Calculated properties

formula, space group, case, theory, surface energy [J/m²]
Cs2Rb, Fmmm, "(010)-oriented surface, t_film = 15.1 Å", GGA-PBEsol, 0.08